At the MACE-MPA-0 (machine-learned potential) level, NaAgGa2Te4 in I-4 shows a volume of 33.6 Å³/atom.